First-principles data

formula & space group & case & theory & total magnetic moment per atom [μB/atom] \\
\hline
zircon-type NdCrO4(110) surface & - & d_slab = 5.1 Å & HSE12s & 0.7 \\
Fe3As(10-10) surface & No. 194 & d_slab = 13.0 Å & mBEEF & 1.9 \\